{"compound": "HfZr7N8", "space_group": "C2/m", "method": "PET-MAD-S 1.6 (machine-learned potential)", "G_VRH [GPa]": 130.8, "Young's modulus (Voigt–Reuss–Hill average) [GPa]": 324.5, "Poisson's ratio (Voigt–Reuss–Hill average)": 0.240}